{"formula": "trigonal Ga3Sc2AlPN5", "sg": "#143", "case": "+3% (11-20) biaxial strain", "xc": "DFT-PBEsol", "mean electron mass [electron masses]": 0.41}
{"formula": "2H-WSe2", "sg": "P63/mmc", "case": "-3% biaxial strain in the (0001) plane", "xc": "GLLB-SC", "mean electron mass [electron masses]": 0.38}
{"formula": "monoclinic In3SbS2Se4", "sg": "#8", "xc": "PBEsol+D3(BJ)", "remark": "doubtful", "mean electron mass [electron masses]": 0.12}
{"formula": "Na2TaNbO6", "sg": "R-3", "xc": "DFT-PBEsol", "remark": "doubtful", "mean electron mass [electron masses]": 0.47}
{"formula": "W2Mo2S5Se3", "case": "sheet, +1.2% uniaxial strain in its plane, at right angles to a shortest lattice vector", "xc": "optB88-vdW", "mean electron mass [electron masses]": 0.44}
{"formula": "trigonal ordered In0.25Ga0.75Se0.75S0.25", "sg": "#156", "case": "-2% (0001) biaxial strain", "xc": "r2SCAN+rVV10", "remark": "doubtful", "mean electron mass [electron masses]": 0.46}
{"formula": "rhombohedral ordered Mg0.5Zn0.5Sn0.5Si0.5O3", "sg": "#146", "xc": "DFT-PBE", "mean electron mass [electron masses]": 0.31}
{"formula": "rhombohedral ordered Cd0.2Zn0.8S0.8Se0.2", "sg": "#160", "case": "shear strain of +6.75% between the [1-100] and [0001] directions", "xc": "DFT-PBEsol", "mean electron mass [electron masses]": 0.11}